First-principles data

(1 0 1)-oriented Sr6Sb3O2 surface in I4/mmm, 14.6 Å film; PBEsol; work function Φ: 3.06 eV
(1 1 0)-oriented RuPdAs surface in F-43m, 8.1 Å film; r2SCAN; surface formation energy: 1.47 J/m2